Simulation summary

Crystal & Space group & System & Method & Calculated band gap E$_g$ [eV] \\
\hline
LaCuSTe & P2$_1$/c & under biaxial strain of +1.5% in the (010) plane, other dimensions fixed & HSEsol & 1.06 \\